Calculated properties

dissociation of adsorbed SiF₃N(CH₃)₂ into SiF₂N(CH₃)₂* and F* on Si-terminated Mo₅Si₃(110)
functional: harmonic transition-state theory on optB88-vdW//rev-vdW-DF2
remark: the same calculation in rev-vdW-DF2 missed its lab check on barriers
log10 of the forward rate constant in s⁻¹ (200 °C): 2.0
log10 of the forward rate constant in s⁻¹ (300 °C): 3.4
log10 of the forward rate constant in s⁻¹ (400 °C): 4.4
log10 of the backward rate constant in s⁻¹ (300 °C, per site at unit coverages): 0.5
log10 of the reaction probability per collision from the gas (300 °C): -8.3

anatase TiO₂ (No. 141), Bi substitutional on Ti, charge 0, spin 1/2, about D2d symmetry, nucleus: O with 3 Ti at 1.88 to 2.04 Å, 4.35 Å from the atom with the most spin, mean of 4 alike
functional: r2SCAN on HSE06 geometries
remark: this charge is never the stable one
quadrupole coupling eQVzz/h of ¹⁷O: -1.08 MHz
net spin on the atom (in its Voronoi cell): 0.015 electrons

a 2-atom Co cluster on α-cristobalite SiO2(101) with 4.9 NH2 per nm², lowest form found, unreacted with the surface
functional: r2SCAN+rVV10
remark: this method missed its lab check; rests on an intact structure that is metastable against reacting with the surface; the surface is metastable, as it has a lower form; the reference is hcp Co, though this method puts fcc lower
energy per atom relative to the bulk metal: 3.00 eV

ZrSi2 (Cmcm), Ca migration by the vacancy mechanism, on Si's site, paired with a vacancy of Si, axes c < a < b
functional: DFT (r2SCAN)
Bader charge of Ca (in the lowest state): 1.18 e
magnetic moment of Ca (in the lowest state): 0 μB
relaxation volume (in the lowest state): 7.9 Å³
shortest Ca-Zr distance (in the lowest state): 2.81 Å
shortest Ca-Si distance (in the lowest state): 2.93 Å

cleavage of the Si–Si bond in the Si cluster model SiH(SiH₃)₂-SiH₃ by aqueous OH⁻, plus 4 explicit H2O, etchant conc. 1 M, proceeding associatively
functional: DLPNO-CCSD(T)/CBS//B3LYP-D4 plus ωB97M-V/SMD solvation
remark: this method missed its lab check
Gibbs energy barrier at 25 °C (largest rise from the reactants or any minimum reached first): 66.2 kJ/mol
log10 of the Eyring rate per bond in s⁻¹ (25 °C, 1 mol/L of etchant): 1.2

the reaction Co(iPr-amd)2* → Co(iPr-amd)* + iPr-amd* on Co/Si-terminated CoSi(100) precovered with 5.1 Cl per nm², 1.56 nm² cell, iPr-amd: N,N'-diisopropylacetamidinate
functional: harmonic transition-state theory on rev-vdW-DF2
remark: this method missed its lab check on clean surfaces' barriers; the surface itself rearranges; the layer rearranges into a higher form than its reference, and a lower one may exist; a lower path may have been missed; no saddle was found on the path; may be too fast, as any rise to the separated fragments isn't counted
log10 of the reaction probability per collision from the gas (300 °C, if the layer doesn't block it): -10.7

luzonite Ga₃AlAs₄ (No. 215), Sb substitutional on Ga, ordered alloy, elemental reference states for all atomic chemical potentials
functional: r2SCAN with HSE06 band edges
remark: not checked against measurements
formation energy with Fermi level in mid gap: 2.53 eV
most stable charge with Fermi level in mid gap: 1 e

vacant As site close to the coherent, pseudomorphic In₀.₅Al₀.₅As/In₀.₅Ga₀.₅As(001) interface, 8.1 Å from interface 2 on the In₀.₅Al₀.₅As side, at a site with 2 Al and 2 In nearest neighbours
functional: hybrid DFT (HSE06)
remark: one site in one model
net spin moment (charge state +1): 0.00 μB
shortest distance across the vacancy, In-In (charge state +1): 3.08 Å

CuBr(110) facet, reaction Cu(PMe3)2* + Br* → Cu vacancy + CuBr(PMe3)2(g) at a top Cu atom (originally bonded to 3 Br), A = 1.78 nm² per surface cell
functional: HSE06-D3(BJ)//r2SCAN+rVV10
remark: not checked against measurements; a state may be metastable; the whole slab distorted, so it may not be the real surface
desorption energy of the etch product: 2.58 eV

α-Al2O3 (R-3c), La on Al's site next to Zn on Al's site, in its lowest form at each charge
functional: DD-r2SCAN
remark: not checked against measurements
relaxation volume (charge 0): 22.3 Å³

bare MgO (100) substrate, F atom (in FN; bonded to N, and to Mg of the surface) of reacted NF3 (split into FN (on Mg and O) and 2 × F (on Mg)), adsorption density 0.71 nm⁻²
functional: r2SCAN on r2SCAN+rVV10 geometries
remark: other products may be lower
Bader charge of F (ground state): -0.44 e

zircon-type HfSiO₄, P substitutional on Si next to a Ti substitutional on Hf, charge -1, spin 1, about Cs symmetry, nucleus: Si with 4 O at 1.60 to 1.63 Å, 3.51 Å from the atom with the most spin
functional: hybrid DFT (HSE06)
net spin on the atom (in its Voronoi cell): 0.005 electrons
net s spin on the atom (in its PAW sphere): 0.001 electrons
net p spin on the atom (in its PAW sphere): 0.002 electrons
net d spin on the atom (in its PAW sphere): 0.001 electrons

ethyl alcohol adsorbed on bare IrO₂(110), molecular adsorption, coverage 0.83 nm⁻²
functional: vdW-DF2
remark: the same calculation in r2SCAN+rVV10 missed its lab check; the thin slab distorts; at best metastable, as a reacted form is lower in r2SCAN+rVV10
adsorption energy (negative if bound): -1.84 eV

Mo monomer on Co(0001) with a quarter of the first-layer atoms replaced by Ag
functional: r2SCAN+rVV10
remark: not checked against measurements; functionals disagree on its spin; the added element's arrangement is assumed
barrier for exchange with a surface atom: 1.135 eV

Mo(N(CH3)2)4 adsorbed on Mo(110) precovered with 5.7 CH3 per nm², lateral cell area: 1.75 nm²
functional: optB88-vdW//rev-vdW-DF2
remark: the same calculation in rev-vdW-DF2 missed its lab check on clean surfaces
adsorption energy (negative if bound): -0.90 eV

monoclinic Ga₂O₃, N substitutional on O next to a vacancy on the Ga sublattice, 4 O around the Ga site (mean 1.84 Å) and 3 Ga around the O site (mean 1.87 Å), M = 1 μ_B for charge +1, 2 μ_B for charge 0, charge +1 in its metastable form
functional: HISS
remark: it has rearranged away from the named sites; the same atoms are lower as another defect; one charge is never the lowest (negative U); one vibration describes it poorly; from an extrapolated curve; such values missed their lab check
Huang Rhys factor (charge 0, from the geometry of charge +1): 95

amorphous gallium-zinc oxide (1:1 Ga:Zn), Ga atom (bonded to 4 O; 3.78 Å from the defect) at interstitial H (charge -1; as a hydroxyl; nearest metals Zn at 2.4 Å, Ga at 2.4 Å, Zn at 2.4 Å, Zn at 2.6 Å and Ga at 3.2 Å)
functional: LAK on r2SCAN geometries
remark: such values missed their lab check; a learned potential made the glass; metals trap two of the electrons; includes a lasting rearrangement of the glass
quadrupole coupling C_Q of ⁷¹Ga: -13.9 MHz

ZnTe, vacancy on the Zn sublattice, μ_tot(q = 0) = 0 μB, μ_tot(q = -1) = 1 μB
functional: DFT (r2SCAN)
remark: the spin is unsure; one charge would lose its carrier to a band; such values missed their lab check
relaxation energy (charge -1, from the geometry of charge 0): 1.60 eV

monoclinic HfO2 (P21/c), Hg on Hf's site, charge -3, spin 1/2, about C1 symmetry, nucleus: Hg with 6 O at 2.28 to 2.59 Å, part of the defect and with the most spin
functional: r2SCAN on HSE06 geometries
remark: this charge is never the stable one; the isotropic part lacks core polarization
isotropic ¹⁹⁹Hg hyperfine coupling a: 31761 MHz
axial ¹⁹⁹Hg hyperfine coupling b (A∥ = a + 2b): 12.6 MHz

the reaction Al(N(CH3)2)2(Cp)* → Al(N(CH3)2)2* + (Cp)* on Al-terminated NiAl(100)
functional: harmonic transition-state theory on rev-vdW-DF2
remark: this method missed its lab check on barriers
log10 of the backward rate constant in s⁻¹ (300 °C, per site at unit coverages): 1.7
log10 of the reaction probability per collision from the gas (300 °C): 0.0

HfZrO4 (Pc), La on Hf's site next to La on Zr's site, polar orthorhombic phase, Hf and Zr in alternate (001) planes, charge -1, spin 1/2, about C1 symmetry, nucleus: Hf with 7 O at 2.11 to 2.15 Å, 2.14 Å from the atom with the most spin
functional: r2SCAN on HSE06 geometries
remark: this charge is never the stable one; the defect's images may have set the spin's place
net spin on the atom (in its Voronoi cell): -0.008 electrons

bare TiN(100), C atom (bonded to 3 H and C; one of 4 alike) of intact adsorbed Si(OEt)4, coverage 0.86 per nm²
functional: r2SCAN ΔSCF on r2SCAN+rVV10 geometries
remark: not checked against measurements
initial-state part of the C 1s shift (relative to C bonded to 3 H and C in gaseous Si(OEt)4, after adding the adsorbate-free surface's work function): 0.44 eV

amorphous indium-gallium oxide (3:1 In:Ga), In atom (bonded to 6 O at 2.08 to 2.56 Å), no defects, quench #6
functional: DFT (r2SCAN)
remark: such values missed their lab check, which had only other elements; a learned potential made the glass; the sign means little, as η is near 1
quadrupole coupling C_Q of ¹¹⁵In: -174 MHz
field-gradient asymmetry η: 0.91

beta-Si₃N₄ (No. 176), Ge substitutional on Si next to a Ge substitutional on Si, charge -1, spin 1/2, about C1 symmetry, nucleus: Ge with 4 N at 1.87 to 1.93 Å, part of the defect and with the most spin
functional: r2SCAN on HSE06 geometries
remark: this charge is never the stable one
net spin on the atom (in its Voronoi cell): 0.347 electrons

bare (0001)-oriented ruthenium surface, C atom (bonded to 3 H and N; one of 6 alike) of intact adsorbed ZrCp(NMe2)3, adsorption density 0.99 nm⁻²
functional: r2SCAN on r2SCAN+rVV10 geometries
remark: partly dissociated, with a bond stretched by over 18%
range of the initial-state C 1s shifts over the like atoms (highest less lowest): 0.56 eV

P42/mnm SnO₂ containing 5.7×10²⁰ I atoms/cm³ in place of 1.04% of the O atoms, periodic neutral doping, host r2SCAN lattice, single mirror plane at the site, without spin-orbit coupling
functional: DFT (r2SCAN)
remark: not checked against measurements; another form is close in energy, and other methods may prefer it
dopant scattering potential for electrons (rms matrix element times cell volume, between states 0.57 Å⁻¹ apart and 1.07 eV from the band edge): 85 eV Å³

triclinic Ge₄SeS₃ (No. 2), Ni substitutional on Ge, ordered-alloy cell, site 2i, S coordination number 3, mean interatomic distance to these S atoms 2.44 Å
functional: hybrid DFT (HSE06)
remark: this method missed its lab check on levels
emission width at 300 K (electron capture at charge 0): 0.30 eV

reaction Ir(EtCp)(chd)* → Ir(chd)* + (EtCp)* on Ir(211) precovered with 7.7 NH per nm², 1.82 nm² cell, chd: 1,3-cyclohexadiene
functional: rev-vdW-DF2
Ir-C distance in the transition state (breaking bond): 2.45 Å
magnitude of the transition state's imaginary frequency (rigid slab): 423 cm-1
net Bader charge on the adsorbate in the transition state: -0.37 e
zero-point correction to the forward barrier: -0.07 eV

cubic MgZn₇Se₈ (No. 216), Br substitutional on Se, ordered alloy, 16e Wyckoff site, mixed Zn3Mg1 coordination shell, average bond length 2.47 Å
functional: r2SCAN with HSE06 band edges
remark: this method missed its lab check
highest stable charge: 1 e
lowest stable charge: 0.00 e

hexagonal GaN (No. 186), (101̄0) cleavage through a layer of substitutional B on Ga sites, wurtzite, 1.51 B atoms/nm² (1 per 4 primitive surface cells), charge-neutral supercell, cleaved across an interlayer spacing of 1.84 Å, both faces terminated by Ga and N
functional: DFT (r2SCAN)
rigid separation energy (at a rigid opening of 0.25 Å): 0.501 J/m²
rigid separation energy (at a rigid opening of 0.45 Å): 1.229 J/m²
rigid separation energy (at a rigid opening of 0.65 Å): 1.971 J/m²
rigid separation energy (at a rigid opening of 0.9 Å): 2.783 J/m²
rigid separation energy (at a rigid opening of 1.4 Å): 3.855 J/m²
rigid separation energy (at a rigid opening of 2.2 Å): 4.536 J/m²

hexagonal Pd₂Si (No. 189), Ag substitutional on Pd, lowest-energy inequivalent site
functional: RPBE on r2SCAN geometries
remark: not checked against measurements
solution energy (against bulk Ag and bulk Pd): 0.98 eV

amorphous gallium-zinc oxide (1:5 Ga:Zn), O atom (bonded to 4 Zn; 3.00 Å from the defect) at an O vacancy (charge 0; the missing O was bonded to 4 Zn; nearest metals Zn at 1.5 Å, Zn at 1.8 Å, Zn at 1.9 Å, Zn at 2.5 Å and Zn at 3.3 Å)
functional: DFT (r2SCAN)
remark: not checked against measurements; a learned potential made the glass; with the core hole its sign may differ
initial-state O 1s binding-energy shift (relative to its element's mean in the defect-free film): 0.15 eV
initial-state O 1s binding-energy shift (relative to the same atom without the defect): -0.01 eV